DFT results

Sr-substituted m-phase Hf₀.₅Zr₀.₅O₂ (P21/c) with a Sr cation fraction of 3.12% and a compensating O-vacancy fraction of 1.56%, clamped to the polar phase's (111) plane at +1% biaxial strain, in its own lowest orientation, one quasi-random Zr16Hf15SrO63 cell | HSE06 on r²SCAN+rVV10 geometries (remark: not checked against measurements) | shift of the highest occupied level from its position in the polar Pca2_1 film, using anion alignment: -0.07 eV | conduction-band-minimum shift from the polar Pca21 film's value, anion-aligned: -0.07 eV